Simulation summary

gas-phase reaction AlH3(C2H4) → AlH3 + C2H4 by a collision-limit estimate on ωB97M(2)//PBE0-D3(BJ) (remark: not checked against measurements) => upper bound on log10(k∞/s⁻¹) at 200 °C 11.6, upper bound on log10(k∞/s⁻¹) at 300 °C 12.4, upper bound on log10(k∞/s⁻¹) at 400 °C 12.9
gas-phase reaction SiF3(dmp) → SiF3 + dmp, dmp: 3-dimethylaminopropyl by a collision-limit estimate on r²SCAN-D4//PBE0-D3(BJ) (remark: not checked against measurements) => upper bound on log10(k∞/s⁻¹) at 200 °C -22.7, upper bound on log10(k∞/s⁻¹) at 300 °C -15.1, upper bound on log10(k∞/s⁻¹) at 400 °C -9.7
gas-phase reaction ScBr → Sc + Br by a collision-limit estimate on PBE0-D3(BJ) (remark: not checked against measurements; a ground state's spin is unsure) => upper bound on log10(k∞/s⁻¹) at 200 °C -27.2, upper bound on log10(k∞/s⁻¹) at 300 °C -19.8, upper bound on log10(k∞/s⁻¹) at 400 °C -14.6
gas-phase reaction MoCl4(PMe3)2 → MoCl3(PMe3)2 + Cl by a collision-limit estimate on ωB97M-V//PBE0-D3(BJ) (remark: not checked against measurements) => upper bound on log10(k∞/s⁻¹) at 200 °C -17.0, upper bound on log10(k∞/s⁻¹) at 300 °C -11.1, upper bound on log10(k∞/s⁻¹) at 400 °C -7.0
gas-phase reaction HfCl3(NMe2) → HfCl2(NMe2) + Cl by a collision-limit estimate on r²SCAN-D4//PBE0-D3(BJ) (remark: not checked against measurements) => upper bound on log10(k∞/s⁻¹) at 200 °C -39.6, upper bound on log10(k∞/s⁻¹) at 300 °C -29.8, upper bound on log10(k∞/s⁻¹) at 400 °C -22.9
gas-phase reaction WF5(OtBu) → WF5 + OtBu by a collision-limit estimate on CCSD(T)//PBE0-D3(BJ) (remark: not checked against measurements) => upper bound on log10(k∞/s⁻¹) at 200 °C -25.5, upper bound on log10(k∞/s⁻¹) at 300 °C -17.5, upper bound on log10(k∞/s⁻¹) at 400 °C -12.0
gas-phase reaction Bi(NMe2)2 → Bi(NMe2) + NMe2 by a collision-limit estimate on ωB97M-V//PBE0-D3(BJ) (remark: not checked against measurements; a ground state's spin is unsure) => upper bound on log10(k∞/s⁻¹) at 200 °C 4.9, upper bound on log10(k∞/s⁻¹) at 300 °C 7.5, upper bound on log10(k∞/s⁻¹) at 400 °C 9.2
gas-phase reaction Sr(OEt)2 → Sr(OEt) + OEt by a collision-limit estimate on PBE0-D3(BJ) (remark: not checked against measurements) => upper bound on log10(k∞/s⁻¹) at 200 °C -21.0, upper bound on log10(k∞/s⁻¹) at 300 °C -14.1, upper bound on log10(k∞/s⁻¹) at 400 °C -9.3
gas-phase reaction ZnMe(NMe2) → Zn(NMe2) + Me by a collision-limit estimate on r²SCAN-D4//PBE0-D3(BJ) (remark: not checked against measurements) => upper bound on log10(k∞/s⁻¹) at 200 °C -14.2, upper bound on log10(k∞/s⁻¹) at 300 °C -8.5, upper bound on log10(k∞/s⁻¹) at 400 °C -4.5
gas-phase reaction Nb(NH2)5 → Nb(NH2)4 + NH2 by a collision-limit estimate on CCSD(T)//PBE0-D3(BJ) (remark: not checked against measurements) => upper bound on log10(k∞/s⁻¹) at 200 °C -12.2, upper bound on log10(k∞/s⁻¹) at 300 °C -6.9, upper bound on log10(k∞/s⁻¹) at 400 °C -3.1
gas-phase reaction SiMe3Et → SiMe2Et + Me by a collision-limit estimate on ωB97M(2)//PBE0-D3(BJ) (remark: not checked against measurements) => upper bound on log10(k∞/s⁻¹) at 200 °C -24.4, upper bound on log10(k∞/s⁻¹) at 300 °C -16.8, upper bound on log10(k∞/s⁻¹) at 400 °C -11.6
gas-phase reaction [Mo(NH2)4]2 → 2 Mo(NH2)4 by a collision-limit estimate on PBE0-D3(BJ) (remark: not checked against measurements; the functionals disagree widely) => upper bound on log10(k∞/s⁻¹) at 200 °C -3.8, upper bound on log10(k∞/s⁻¹) at 300 °C 0.4, upper bound on log10(k∞/s⁻¹) at 400 °C 3.3
gas-phase reaction [Pb(NMe2)2]2 → 2 Pb(NMe2)2 by a collision-limit estimate on PBE0-D3(BJ) (remark: not checked against measurements) => upper bound on log10(k∞/s⁻¹) at 200 °C 5.0, upper bound on log10(k∞/s⁻¹) at 300 °C 7.6, upper bound on log10(k∞/s⁻¹) at 400 °C 9.4
gas-phase reaction HfCl3(NSi2H6) → HfCl3 + NSi2H6, NSi2H6: disilylamido by a collision-limit estimate on CCSD(T)//PBE0-D3(BJ) (remark: not checked against measurements) => upper bound on log10(k∞/s⁻¹) at 200 °C -34.4, upper bound on log10(k∞/s⁻¹) at 300 °C -25.0, upper bound on log10(k∞/s⁻¹) at 400 °C -18.4
gas-phase reaction AlCl2(O2CH) → AlCl2 + O2CH by a collision-limit estimate on ωB97M(2)//PBE0-D3(BJ) (remark: not checked against measurements) => upper bound on log10(k∞/s⁻¹) at 200 °C -43.1, upper bound on log10(k∞/s⁻¹) at 300 °C -32.2, upper bound on log10(k∞/s⁻¹) at 400 °C -24.5
the gas-phase reaction ZnCl2 → ZnCl + Cl by a collision-limit estimate on PBE0-D3(BJ) (remark: not checked against measurements) => upper bound on log10(k∞/s⁻¹) at 200 °C -29.6, upper bound on log10(k∞/s⁻¹) at 300 °C -21.4, upper bound on log10(k∞/s⁻¹) at 400 °C -15.7
gas-phase reaction Be(OEt)2 → Be(OEt) + OEt by a collision-limit estimate on ωB97M-V//PBE0-D3(BJ) (remark: not checked against measurements) => upper bound on log10(k∞/s⁻¹) at 200 °C -37.1, upper bound on log10(k∞/s⁻¹) at 300 °C -27.2, upper bound on log10(k∞/s⁻¹) at 400 °C -20.2
gas-phase reaction SiF3(hfac) → SiF3 + hfac, hfac: hexafluoroacetylacetonato by a collision-limit estimate on CCSD(T)//PBE0-D3(BJ) (remark: not checked against measurements) => upper bound on log10(k∞/s⁻¹) at 200 °C -28.9, upper bound on log10(k∞/s⁻¹) at 300 °C -20.2, upper bound on log10(k∞/s⁻¹) at 400 °C -14.1
the gas-phase reaction [Y(NCO)3]2 → 2 Y(NCO)3 by a collision-limit estimate on PBE0-D3(BJ) (remark: not checked against measurements; the dimer is a loose pair) => upper bound on log10(k∞/s⁻¹) at 200 °C -5.5, upper bound on log10(k∞/s⁻¹) at 300 °C -1.3, upper bound on log10(k∞/s⁻¹) at 400 °C 1.7
gas-phase reaction NbCl5(OMe2) → NbCl5 + Me2O by a collision-limit estimate on CCSD(T)//PBE0-D3(BJ) (remark: not checked against measurements) => upper bound on log10(k∞/s⁻¹) at 200 °C 9.2, upper bound on log10(k∞/s⁻¹) at 300 °C 10.7, upper bound on log10(k∞/s⁻¹) at 400 °C 11.7
gas-phase reaction InH3(AsH3) → InH3 + AsH3 by a collision-limit estimate on CCSD(T)//PBE0-D3(BJ) (remark: not checked against measurements; at the collision or kT/h limit) => upper bound on log10(k∞/s⁻¹) at 400 °C 13.1
gas-phase reaction Co(CO)2(NO)(N2) → Co(CO)2(NO) + N2 by a collision-limit estimate on r²SCAN-D4//PBE0-D3(BJ) (remark: not checked against measurements; the functionals disagree widely; the program warned about an electronic state) => upper bound on log10(k∞/s⁻¹) at 200 °C 7.7, upper bound on log10(k∞/s⁻¹) at 300 °C 9.4, upper bound on log10(k∞/s⁻¹) at 400 °C 10.5
gas-phase reaction Ti(MeCp)Et3 → Ti(MeCp)Et2 + Et by a collision-limit estimate on CCSD(T)//PBE0-D3(BJ) (remark: not checked against measurements) => upper bound on log10(k∞/s⁻¹) at 200 °C -5.4, upper bound on log10(k∞/s⁻¹) at 300 °C -1.1, upper bound on log10(k∞/s⁻¹) at 400 °C 2.0
gas-phase reaction AsMe2(NEt2) → AsMe2 + NEt2 by a collision-limit estimate on CCSD(T)//PBE0-D3(BJ) (remark: not checked against measurements) => upper bound on log10(k∞/s⁻¹) at 200 °C -6.4, upper bound on log10(k∞/s⁻¹) at 300 °C -1.9, upper bound on log10(k∞/s⁻¹) at 400 °C 1.3